Simulation summary

amorphous SiO₂ with 4.1×10¹⁴ OH/cm², reaction O-H* + HfCp2Cl2 → O-Hf(C5H5)2Cl* + HCl (HfCp2Cl2 = dichlorobis(cyclopentadienyl)hafnium) at a full inhibitor layer of (dimethylamino)trimethylsilane (bound by SiMe3(NMe2) + H* → SiC3H9* + C2H7N; 2.8 per nm²), 1.45 nm² periodic slab model by rev-vdW-DF2//r²SCAN+rVV10 (remark: not checked against measurements; one patch of a glass that a learned potential made; the slab has a lower form) -> reaction energy (from the separated reactants to the adsorbed products) 2.50 eV, reaction energy (from the separated reactants to the separated products) 2.36 eV
CH₃OH* → CH₃* + OH* on Mo(110) precovered with 10.7 F atoms/nm², periodic surface cell of 1.12 square nanometres by rev-vdW-DF2 (remark: not checked against measurements; the layer rearranges into a lower form than its reference; the layer has a lower arrangement that the search missed) -> reaction energy (each species adsorbed separately) -1.37 eV